{"compound": "atomic hydrogen occupying a subsurface interstice of the stepped Ru(10-15) facet", "system": "H coverage 9.9 atoms/nm² (10 per cell), most weakly bound atom at its most stable subsurface site within 2.15 Å of the surface, the rest staying adsorbed", "method": "r2SCAN+rVV10 on rescaled rev-vdW-DF2 geometries", "remark": "the same calculation in rev-vdW-DF2 missed its lab check on pure metals", "energy relative to the adsorbed state H* [eV]": 0.82}